Calculated properties

orthorhombic CsCa2TaO5 (Immm); r2SCAN (remark: doubtful); m_h* (harmonic average over directions) 1.846 m_e
rhombohedral GaAlSe3 (R32); rMGGAC; m_h* (harmonic average over directions) 0.542 m_e
orthorhombic BeCd2S2Se (Imm2); r2SCAN; m_h* (harmonic average over directions) 0.396 m_e; arithmetic mean of the Voigt and Reuss shear moduli 23.77 GPa; Hill Young's modulus E_H 63.71 GPa; Poisson's ratio ν_H in the Hill approximation 0.341; longitudinal sound velocity v_l (polycrystalline) 4.591 km/s
tetragonal PbHg2ZnTe4 (P-4m2); PBEsol+D3(BJ) (remark: doubtful); m_h* (harmonic average over directions) 0.211 m_e
trigonal ZrSn2S2Se4 (P3m1); r²SCAN+rVV10; m_h* (harmonic average over directions) 0.296 m_e
trigonal ordered MgS0.25Se0.25Te0.5 (P3m1); OFR2; m_h* (harmonic average over directions) 0.556 m_e
triclinic ScAsSSe3 (P1); PBEsol (remark: doubtful); m_h* (harmonic average over directions) 0.867 m_e
orthorhombic FrAuS (Cmcm); r²SCAN+rVV10; m_h* (harmonic average over directions) 0.308 m_e